Calculated properties

We ran r2SCAN+rVV10 on C7H3Br2NO in P-1 and found that its shortest H–O distance is 0.98 Å, its shortest C–H distance is 1.08 Å, its shortest C–N distance is 1.16 Å, its shortest C–O distance is 1.33 Å, its C–C nearest-neighbor distance is 1.38 Å and its shortest C–Br distance is 1.89 Å. We ran DFT (r2SCAN) on Ti3TaNi2 in P4/mmm and found that its shortest Ti–Ni distance is 2.57 Å and its shortest Ti–Ta distance is 2.90 Å. When TiBe in Pm-3m is calculated with DFT (r2SCAN), the shortest Ti–Be distance is 2.54 Å. We ran DFT (r2SCAN) on CuGa4Al in I4/mcm and found that its shortest Cu–Al distance is 2.52 Å and its shortest Cu–Ga distance is 2.63 Å. We ran DFT (r2SCAN) on Sc3HfZr4 in Pmm2 and found that its shortest Sc–Hf distance is 2.91 Å, its Sc–Sc nearest-neighbor distance is 2.93 Å, its shortest Hf–Zr distance is 2.97 Å and its shortest Sc–Zr distance is 3.05 Å. We ran DFT (r2SCAN) on UCo2Zn20 in Fd-3m and found that its shortest Co–Zn distance is 2.46 Å, its Zn–Zn nearest-neighbor distance is 2.60 Å and its shortest U–Zn distance is 3.01 Å. We ran r2SCAN+rVV10 on Cs2Rb3KH6 in C2/m and found that its shortest Rb–H distance is 2.91 Å, its shortest K–H distance is 2.93 Å and its shortest Cs–H distance is 3.07 Å. We ran DFT (r2SCAN) on Co2Se3 in P-31c and found that its shortest Co–Se distance is 2.37 Å.